First-principles data

Crystal  Symmetry  System  Theory  Remark  Energy relative to the rock-salt phase [meV per atom]
MgO  F-43m  -  SCAN  -  151.6
B1 AgCl  -  started as P21/m  DFT (PBEsol)  -  0.23
orthorhombic GeS  -  -  PET-MAD-S 1.6 (machine-learned potential)  doubtful: it includes the strain energy of another functional's geometry  -92.79
GeTe  P6₃mc  -  PET-OMat-S (machine-learned potential)  doubtful: it includes the strain energy of another functional's geometry  92.94
wurtzite FLi  -  -  DFT (PBE)  -  -5.38
NbN  P63mc  -  r2SCAN meta-GGA  doubtful  200.8